{"compound": "yellow TlI", "method": "r²SCAN+rVV10", "electron effective mass along the c axis [m₀]": 0.25, "effective electron mass in the a direction [m₀]": 0.27, "effective electron mass in the b direction [m₀]": 0.34}